Simulation summary

## monoclinic Cs<sub>2</sub>Al<sub>2</sub>Sb<sub>2</sub>S [C2/m]
GGA-PBEsol results
E<sub>form</sub>: -0.66 eV/atom

## tetragonal Y<sub>3</sub>Ru<sub>2</sub>In [P4/mmm]
GGA-PBEsol results
E<sub>form</sub>: -0.39 eV/atom